Within r²SCAN, the (010) surface plane of Al$_3$ScN$_4$ (Cm) (top layer Al3ScN4, then Al3ScN4, from the bulk band edges) is found to have an electron affinity of 1.05 eV.